First-principles data

crystal	symmetry	theory	alloy formation enthalpy from the R-3m parent compounds K5CuSb2 and Na5CuSb2 [meV/atom]
CuNa3K2Sb2	R3m	PBE+D3(BJ)	-17.26